Simulation summary

compound & space group & functional & incompressibility [GPa] \\
\hline
Bi$_7$Ta$_3$O$_{18}$ & #12 & r2SCAN meta-GGA & 85 \\
Mg$_{15}$GaTe$_{16}$ & #12 & r2SCAN meta-GGA & 31 \\
barium orthothiosilicate & #62 & r2SCAN meta-GGA & 38 \\
SnGeF$_8$ & #12 & r2SCAN meta-GGA & 22 \\